Computed values

amorphous InGaZnO4, O atom (bonded to 2 Ga and 1 Zn; 2.43 Å from the defect) at interstitial H (charge -1; as a hydroxyl; nearest metals Zn at 2.5 Å, Zn at 2.5 Å, Ga at 2.7 Å, In at 2.9 Å and Ga at 3.0 Å) | LAK on r²SCAN geometries (remark: such values missed their lab check; a learned potential made the glass; it may ionize in a larger cell; metals trap two of the electrons, and in HSE06 such forms are almost never as stable as charge +1) | nuclear quadrupole coupling constant C_Q of ¹⁷O: -5.19 MHz